First-principles data

## Fe3Al5 (P4/mmm)
DFT-HSE06 results
density of states within about 0.2 eV of the Fermi energy: 0.200 states/eV per atom

## cubic PtPdNi4 (F-43m), neutral point defect H_i, 24-atom cell, from the pure elements
vdW-DF-cx results
remark: doubtful: it includes the strain energy of another functional's geometry
energy of formation: 0.1 eV

## rhombohedral SnGe4SSe4(11-20) surface (R3m), 5.9 Å film
DFT-HSE06 results
calculated direct gap Eg,dir: 1.393 eV

## orthorhombic V2AuS4(100) surface (Imm2), 4.7 Å film
DFT-r2SCAN results
work function Φ: 5.0 eV

## tetragonal Ru2CuO6(100) surface (P42/mnm), 6.7 Å film
vdW-DF results
density of states within about 0.2 eV of the Fermi energy: 0.629 states/eV per atom

## Ra2PdO3 (Immm)
DFT-PBEsol results
lowest ω_opt(Γ) (< 0 if imaginary): -49.83 cm⁻¹

## rhombohedral YCo2Zn (R3m)
DFT-HSE06 results
remark: doubtful: it includes the strain energy of another functional's geometry
formation energy: -0.2 eV per atom

## tetragonal Ba2MgZn3Si4 (P-4m2)
SG4 results
density of states within about 0.4 eV of the Fermi energy: 0.253 states/eV per atom

## trigonal KLiPdCl6 (P312), point defect Br_Cl, 1 in 36
DFT-r2SCAN results
calculated widest DOS gap near the Fermi level EF: 1.586 eV
calculated energy separation between the highest filled and lowest empty states: 1.586 eV

## orthorhombic SnGeCSi5 (P222)
PET-OMAD-S (machine-learned potential) results
transverse sound velocity vt of the polycrystalline aggregate: 3.281 km/s
elastic Debye temperature θD: 410.7 K

## Ruddlesden-Popper barium orthostannate (I4/mmm)
DFT-r2SCAN results
length of lattice vector a: 4.159 Å
lattice parameter c: 13.31 Å
lab value: a = 4.14, c = 13.295 Å (K2MgF4 type)

## tetragonal MnPt2Al (P4/mmm)
DFT-PBEsol results
remark: not the ground state
length of lattice vector a: 2.846 Å
lattice parameter c: 7.044 Å
density: 13.74 g/cm^3
mean nearest-neighbour distance: 2.644 Å
smallest interatomic separation: 2.614 Å

## orthorhombic Sr3Pd6Sn3AsP2 (Fmm2)
DFT-r2SCAN results
average volume per atom: 21 A^3/atom

## rhombohedral Y2Ga2Se(11-20) surface (R-3m), 4.1 Å film
DFT (LDA) results
work function Φ: 3.9 eV

## Y5IrZn4 (P4/mmm), (110) surface, 4.9 Å film
DFT-PBEsol results
work function Φ: 3.3 eV

## IrCu3 (P63/mmc), (10-10) surface, 13.4 Å film
DFT-r2SCAN results
surface energy γ: 2.1 J/m²

## trigonal Pb3Sn3S4Se2 (P3m1), neutral point defect V_Se (next to 3 Pb and 3 Sn), 36-atom cell, from the pure elements
DFT-PBEsol results
energy of formation: 1.9 eV

## tetragonal La6SnGe (P4/mmm)
mBEEF results
density of states within about 0.4 eV of the Fermi energy: 1.143 states/eV per atom

## tetragonal Y2Sc4Ge3O2 (I4/mmm), neutral point defect V_Y, 33-atom cell
r2SCAN+rVV10 results
density of states within about 0.4 eV of the Fermi energy: 0.380 states/eV per atom

## monoclinic SrCaAuO2Cl (P2/m)
DFT-HSE06 results
calculated band gap: 4.0 eV

## orthorhombic Cu2ZnSiSe4 (copper zinc silicon selenide) (Pmn21), point defect Sb_Cu, 1 in 8
evGW0@r2SCAN results
calculated widest DOS gap near the Fermi level EF: 1.051 eV
calculated energy separation between the highest filled and lowest empty states: 1.051 eV
lab value: undoped Cu2ZnSiSe4 (orthorhombic, wurtzite-derived, Pmn21): band gap = 2.2 eV

## tetragonal CrCo4(110) surface (I4/m), 3.9 Å film
DFT-r2SCAN results
remark: doubtful
surface energy γ: 2.8 J/m²

## monoclinic AuCu2In4(100) surface (C2/m), 3.6 Å film
DFT-HSE06 results
remark: doubtful: it includes the strain energy of another functional's geometry
surface energy γ: 0.8 J/m²

## tetragonal CaMgGe (P4/nmm)
DFT-PBEsol results
average volume per atom: 23 A^3/atom